rev-vdW-DF2 gives the band of the Al-O stretch of OH bonded to Al (mixed with the motion of the slab's own bonds; 7 modes per cell) on surface-hydroxylated α-Al$_{2}$O$_{3}$(0001) with both non-bridging (5.1 nm⁻²) and bridging (5.1 nm⁻²) OH (A$_{cell}$ = 1.4 nm²) (remark: not checked against measurements) an infrared intensity (per cell, field normal to the surface) of 260 km/mol.